Calculated properties

Q: What does RPBE-D3//r2SCAN+rVV10 give for OH on unpassivated GaSb(110) (intact molecule, surface coverage 0.63 nm^-2) (remark: the same calculation in r2SCAN+rVV10 missed its lab check)?
A: The adsorption energy (negative if bound) is -2.65 eV.

Q: What does r2SCAN-D4//ωB97X-D3(BJ) give for the post-reaction complex of the gas-phase protolysis Si(NH₂)(OCH₃)₃ + NH₃ → Si(NH₂)₂(OCH₃)₂ + CH₃OH (singlet spin state) (remark: not checked against measurements)?
A: The enthalpy at 298 K relative to the separated reactants is 16.3 kJ/mol.